DFT results

According to DFT (r2SCAN), the (001) surface of BaAg2GeS4 [I-42m] has a surface energy γ of 0.3 J/m².
At the DFT (r2SCAN) level, Cs2BaW2O8 (40-1) [C2/c] shows a surface energy γ of 0.2 J/m².